orthorhombic ordered Na0.5Li0.5FeF3 (#38), +2% [001] uniaxial strain; PET-OMat-S (machine-learned potential) (remark: doubtful: it relaxed to a cell whose proportions differ from the given one's by over 8%); energy difference ΔE with respect to the unstrained lattice: 0.983 meV/atom; uniaxial stress (tension positive): 1.349 GPa
hexagonal ordered Ge0.5Si0.5O2 (#173), (0001)-plane biaxial strain: -1%; MACE-MPA-0 (machine-learned potential); energy difference ΔE with respect to the unstrained lattice: 0.796 meV/atom; avg. in-plane stress (+ = tension): -0.759 GPa
trigonal ordered ZnTe0.25S0.25Se0.5 (#156), (0001) biaxial strain, ε∥ = +2%, ε⊥ = 0; Stillinger-Weber (force field); energy difference ΔE with respect to the unstrained lattice: 12.71 meV/atom; avg. in-plane stress (+ = tension): 4.042 GPa
hexagonal YGa2 (#191), -3% [0001] uniaxial strain; LAK (remark: doubtful); energy difference ΔE with respect to the unstrained lattice: 8.664 meV/atom
orthorhombic Ti3VSi4 (#47), (010)-plane biaxial strain: +3%; DFT (PBE); energy difference ΔE with respect to the unstrained lattice: 15.60 meV/atom; avg. in-plane stress (+ = tension): 4.832 GPa
orthorhombic PdSn, (010) biaxial strain, ε∥ = +1%, ε⊥ = 0; MACE-MPA-0 (machine-learned potential); energy difference ΔE with respect to the unstrained lattice: 2.018 meV/atom; avg. in-plane stress (+ = tension): 1.579 GPa
orthorhombic Cd5Ga3 (#47), (010) biaxial strain, ε∥ = +3%, ε⊥ = 0; PET-MAD-S 1.6 (machine-learned potential); energy difference ΔE with respect to the unstrained lattice: 11.96 meV/atom; avg. in-plane stress (+ = tension): 2.841 GPa
monoclinic In4Al2As5Sb (#8), (100)-plane biaxial strain: -2%; r2SCAN meta-GGA; energy difference ΔE with respect to the unstrained lattice: 8.486 meV/atom; avg. in-plane stress (+ = tension): -2.495 GPa
trigonal Cd2ZnTe3 (#156), (0001) biaxial strain, ε∥ = -3.6%, ε⊥ = 0; DFT (PBEsol); energy difference ΔE with respect to the unstrained lattice: 29.04 meV/atom; avg. in-plane stress (+ = tension): -4.182 GPa
monoclinic ordered PdGe0.5Si0.5 (#11), (010)-plane biaxial strain: +2.25%; SevenNet-l3i5 (machine-learned potential); energy difference ΔE with respect to the unstrained lattice: 4.070 meV/atom; avg. in-plane stress (+ = tension): 1.818 GPa
tetragonal ordered W0.875Mo0.125 (#115), +3% [110] uniaxial strain; GFN1-xTB (tight binding); energy difference ΔE with respect to the unstrained lattice: 6.881 meV/atom; uniaxial stress (tension positive): 3.828 GPa
Zn2SnSiO6 (R3), -1.2% biaxial strain in the (0001) plane; r2SCAN meta-GGA; energy difference ΔE with respect to the unstrained lattice: 4.273 meV/atom; avg. in-plane stress (+ = tension): -5.736 GPa
tetragonal Lu6ZnInC2 (#123), +2.25% [001]/[110] shear strain; PET-OMat-S (machine-learned potential); energy difference ΔE with respect to the unstrained lattice: 1.989 meV/atom; shearing stress (τ): 1.327 GPa
rhombohedral LaSb5O12 (#166), (0001)-plane biaxial strain: -1.2%; DFT (PBEsol); energy difference ΔE with respect to the unstrained lattice: 3.221 meV/atom; avg. in-plane stress (+ = tension): -2.983 GPa
Ni6MoSi6 (P6/mmm), +2.4% biaxial strain in the (0001) plane; optB86b-vdW; energy difference ΔE with respect to the unstrained lattice: 14.76 meV/atom; avg. in-plane stress (+ = tension): 8.065 GPa
cubic BaTiO3 (Pm-3m), -2.4% uniaxial strain along [110], other dimensions held; rigid-ion Morse (force field); energy difference ΔE with respect to the unstrained lattice: 7.559 meV/atom; uniaxial stress (tension positive): -8.097 GPa